Simulation summary

With r²SCAN, we obtain for the HfMn₄As₂(100) surface (No. 136) (10.4 Å thick film) (remark: doubtful: it includes the strain energy of another functional's geometry) a surface energy of 0.9 J/m2. Calculations on the (001) surface of PdNi4S8 (F-43m) (9.4 Å film) with GGA-PBEsol yield a surface energy of 0.4 J/m2. With PET-OMAD-S (machine-learned potential), we obtain for the CaScCu₂Ga₂(11-20) surface (No. 164) (6.4 Å thick film) a surface energy of 1.4 J/m2. With HSE, we obtain for the CsTl₂NbTe₄(001) surface (No. 121) (9.0 Å thick film) a surface energy of 0.1 J/m2.